DFT results

tetragonal Au3GaSr (I4mm) was studied in MACE-MPA-0 (machine-learned potential), where its elastic stiffness coefficient c11 equals 85.59 GPa, its elastic stiffness coefficient c12 equals 37.35 GPa, its elastic stiffness coefficient c13 equals 64.49 GPa, its elastic stiffness coefficient c33 equals 86.47 GPa and its elastic stiffness coefficient c44 equals -21.31 GPa.